Simulation summary

scandium gold carbide (Sc4AuC3) in P6_3/mmc, No. 194 by r2SCAN → ε1 at 633 nm -2.1, ε″(633 nm) 30
Ta3Nb2B6 in Cmmm by r2SCAN → ε1 at 633 nm -1.1, ε″(633 nm) 20
calcium iridium germanide (Ca2IrGe2) in C2/m, No. 12 by r2SCAN → ε1 at 633 nm 6.6, ε″(633 nm) 14
intermetallic Y2InSn in P4/mmm, No. 123 by r2SCAN → ε1 at 633 nm 1.6, ε″(633 nm) 19